Calculated properties

Calculations on polar o-ZrO2 with 3.12% of the cations replaced by Ti (stress-free, one quasi-random Zr31TiO64 cell, uniform polarization reversal through the tetragonal structure) with r2SCAN (remark: not checked against measurements) yield an activation barrier for ferroelectric switching of 35.2 meV per formula unit, an energy difference between the reversed and initial states at fixed dopant positions of 0.0 meV per formula unit and a half of the polarisation reversal 2P_s along the c-axis of 50.5 μC/cm². Calculations on Pca2₁ HfO2 with 6.25% Yb on cation sites, compensated by vacancies on 1.56% of O sites (stress-free, one quasi-random Hf30Yb2O63 cell, uniform polarization reversal with oxygen crossing the cation planes, through Pbcm) with HSE06 on r²SCAN+rVV10 geometries (remark: not checked against measurements) yield an activation barrier for ferroelectric switching of 196.4 meV per formula unit. Calculations on GaN (wurtzite), Sc content 16.7% of all cation sites, adjacent basal planes filled in turn by Sc (stress-free, Ga40Sc8N48 cell, lowest unconstrained path found for polarization reversal in 48 formula units) with r2SCAN (remark: not checked against measurements) yield an activation barrier for ferroelectric switching of 92.6 meV per formula unit. With LDA, we obtain for polar orthorhombic (Pca21) Hf0.25Zr0.75O2 (stress-free, one quasi-random Zr24Hf8O64 cell, uniform polarization reversal through the tetragonal structure) (remark: not checked against measurements) an activation barrier for ferroelectric switching of 47.3 meV per formula unit and a half of the polarisation reversal 2P_s along the c-axis of 56.5 μC/cm². Calculations on Pca2₁ HfO2 with 12.5% Bi on cation sites, compensated by vacancies on 3.12% of O sites (stress-free, one quasi-random Hf28Bi4O62 cell, lowest unconstrained path found for polarization reversal in 32 formula units) with r2SCAN (remark: not checked against measurements) yield an activation barrier for ferroelectric switching of 32.3 meV per formula unit. Calculations on magnesium- and tantalum-codoped wurtzite GaN, with 25% and 12.5% of cation sites occupied, respectively (stress-free, one quasi-random Ga30Mg12Ta6N48 cell, uniform polarization reversal through the layered hexagonal structure) with LDA (remark: not checked against measurements) yield an activation barrier for ferroelectric switching of 195.3 meV per formula unit, an energy difference between the reversed and initial states at fixed dopant positions of 1.3 meV per formula unit and a half of the polarisation reversal 2P_s along the c-axis of 127.3 μC/cm². With r²SCAN+rVV10, we obtain for polar orthorhombic (Pca21) HfO2 ((011) film at +1% biaxial strain, uniform polarization reversal with oxygen crossing the cation planes, through Pbcm) (remark: not checked against measurements) an activation barrier for ferroelectric switching of 168.5 meV per formula unit, a half of the polarisation reversal 2P_s along the c-axis of 69.4 μC/cm² and a Ps along the film normal of 48.5 μC/cm². With LDA, we obtain for polar o-ZrO2 with 6.25% of the cations replaced by Ge ((111) film at -2% biaxial strain, one quasi-random Zr30Ge2O64 cell, uniform polarization reversal with the polar and spacer layers swapping roles) (remark: not checked against measurements; probably an upper bound) an activation barrier for ferroelectric switching of 8.4 meV per formula unit. With HSE06 on r²SCAN+rVV10 geometries, we obtain for Pca2₁ HfO2 with 3.12% Mn on cation sites, compensated by vacancies on 1.56% of O sites (stress-free, one quasi-random Hf31MnO63 cell, lowest unconstrained path found for polarization reversal in 32 formula units) (remark: not checked against measurements) an activation barrier for ferroelectric switching of 64.5 meV per formula unit. With r²SCAN+rVV10, we obtain for wurtzite AlN:La with 8.33% cation substitution and La columns running along the c axis (stress-free, Al44La4N48 cell, uniform polarization reversal through the layered hexagonal structure) (remark: not checked against measurements) an activation barrier for ferroelectric switching of 306.7 meV per formula unit, an energy difference between the reversed and initial states at fixed dopant positions of 0.0 meV per formula unit and a half of the polarisation reversal 2P_s along the c-axis of 130.1 μC/cm². Calculations on GaN in the wurtzite structure ((0001) film at +1% biaxial strain, uniform polarization reversal through the layered hexagonal structure) with RPA@r²SCAN on r²SCAN+rVV10 geometries (remark: not checked against measurements) yield an activation barrier for ferroelectric switching of 544.1 meV per formula unit. Calculations on wurtzite ZnO with Mg on 25% of the cation sites, with the dopants confined to every second basal plane (stress-free, Zn36Mg12O48 cell, uniform polarization reversal through the layered hexagonal structure) with HSE06 on r²SCAN+rVV10 geometries (remark: not checked against measurements) yield an activation barrier for ferroelectric switching of 85.5 meV per formula unit. With HSE06 on r²SCAN+rVV10 geometries, we obtain for Sc- and Nb-codoped o-ZrO2 (Pca2₁), Sc at 12.5% and Nb at 12.5% of the cation sublattice (stress-free, one quasi-random Zr24Sc4Nb4O64 cell, uniform polarization reversal with the polar and spacer layers swapping roles) (remark: not checked against measurements; may be too low, as this method's own top may lie elsewhere; another path to the same state is lower) an activation barrier for ferroelectric switching of 30.9 meV per formula unit. With HSE06 on r²SCAN+rVV10 geometries, we obtain for Pca21-phase ZrO2 with Ce on 6.25% of cation sites, the Ce dopants taking adjacent cation planes normal to the polar phase's c axis in succession (stress-free, Zr30Ce2O64 cell, uniform polarization reversal with oxygen crossing the cation planes, through Pbcm) (remark: not checked against measurements) an activation barrier for ferroelectric switching of 161.0 meV per formula unit. Calculations on calcium- and titanium-codoped wurtzite AlN, with 12.5% and 12.5% of cation sites occupied, respectively (stress-free, one quasi-random Al36Ca6Ti6N48 cell, uniform polarization reversal through the layered hexagonal structure) with LDA (remark: not checked against measurements) yield an activation barrier for ferroelectric switching of 122.1 meV per formula unit, an energy difference between the reversed and initial states at fixed dopant positions of -5.2 meV per formula unit and a half of the polarisation reversal 2P_s along the c-axis of 122.7 μC/cm². Calculations on Pca2₁ HfO2 with 3.12% Mg on cation sites, compensated by vacancies on 1.56% of O sites ((111) film at +3% biaxial strain, one quasi-random Hf31MgO63 cell, uniform polarization reversal with oxygen crossing the cation planes, through Pbcm) with PBEsol (remark: not checked against measurements) yield an activation barrier for ferroelectric switching of 170.6 meV per formula unit, an energy difference between the reversed and initial states at fixed dopant positions of -4.2 meV per formula unit and a half of the polarisation reversal 2P_s along the c-axis of 73.7 μC/cm².